DFT results

With DFT-LDA, we obtain for ordered HTa$_{0.5}$Nb$_{0.5}$O$_3$ (space group R-3) a m$_h$* (harmonic average over directions) of 0.710 m₀.